Computed values

* Ni9Ga3BC2 in P-3m1: r²SCAN+rVV10 (remark: doubtful: it includes the strain energy of another functional's geometry) energy of mixing from Ni3GaC and Ni3GaB in the Pm-3m structure 0.161 meV/atom